crystal; space group; case; method; surface energy per unit area [J/m^2]
Zn2(NH2)F3; C2; (110) surface; r2SCAN; 0.37